Calculated properties

- fluorinated monoclinic HfO2(001), with 7.6 bridging F per nm², then modified (added HF: 0.9 per nm²), recoil ejection of HfF from the surface, simulated at 0 K in a 1.06 nm² cell, one trajectory: HfF (4 Hf-O and 2 Hf-F bonds to the surface, Hf 1.74 Å below the highest atom) kicked as a whole along the outward normal with 14.12 eV, the departing fragment being the kicked atoms plus any ligands held on them, less any that have broken away: r²SCAN molecular dynamics (remark: may be off, as the trajectory didn't conserve energy well) restoring force on the departing fragment at 14.8 fs 4.16 eV/Å, restoring force on the departing fragment at 29.8 fs 4.23 eV/Å, restoring force on the departing fragment at 46.3 fs 5.05 eV/Å, restoring force on the departing fragment at 64.3 fs 4.80 eV/Å, restoring force on the departing fragment at 88.3 fs 4.36 eV/Å, restoring force on the departing fragment at 119.8 fs 1.07 eV/Å